First-principles data

At the HSE06 + Boltzmann transport with a constant mean free path level, Pd5SnSi (P4/mmm) (r2SCAN structure) (remark: the same calculation in r2SCAN missed its lab check) shows an ordinary weak-field Hall coefficient at 295 K (negative if electron-like) (field along a) of 4.56 ×10⁻¹⁰ m³/C, an ordinary weak-field Hall coefficient at 295 K (negative if electron-like) (field along c) of 3.13 ×10⁻¹⁰ m³/C and an ordinary weak-field Hall coefficient at 295 K (negative if electron-like) (averaged over directions) of 4.09 ×10⁻¹⁰ m³/C. At the r2SCAN level, Si_Ru substitutional defect at the coincidence-site interface of RuAl(110) and Ta-terminated WC-structured TaN(0001) (1 solute per 1.51 nm², 6:10 surface unit cell match, twist angle 24.7°, TaN strain 1.6% and -0.5%) (remark: not checked against measurements; an idealized interface, with no sites tried inside the TaN; a lower, rearranged form isn't counted; the host has moments that may be an artifact; the conductor would break within itself first) shows a free-surface segregation energy from a substitutional site in bulk RuAl (negative if bound) (solute on the RuAl fracture surface) of -1.60 eV.